We ran r2SCAN+rVV10 on CaSiN2 (space group Pca21) and found that its ρ_calc is 3.32 g/cc, its E_compound − E_competing phases is 5 meV per atom and its cohesive energy E_c is 5.65 eV per atom. When rock-salt niobium(IV) carbide (space group Fm-3m) is calculated with r2SCAN, the B_0 is 313 GPa, the shear modulus is 215 GPa and the Young's modulus (Y) is 524 GPa. When it is measured, the bulk modulus is 320 GPa (298 K, isothermal), the shear modulus is 167 GPa (average shear modulus) and the Young's modulus is 580 GPa. When AtCl4 (space group I41/amd) is calculated with r2SCAN+rVV10, the ρ_calc is 3.85 g/cc, the E_compound − E_competing phases is 35 meV per atom and the DOS at the Fermi level is 0.07 per eV per atom. When Ni3Nb2Ge (space group P63/mmc) is calculated with r2SCAN, the magnetization M is 0.52 μB/atom.